| Compound | Space group | Functional | Remark | Energy of mixing from Au2AgIn2Sn and Cu2AgIn2Sn in the P-4m2 structure [meV/atom] |
|---|---|---|---|---|
| Cu$_{3}$AuAg$_{2}$In$_{4}$Sn$_{2}$ | Fmm2 | r2SCAN+SOC | doubtful: it includes the strain energy of another functional's geometry | 1.551 |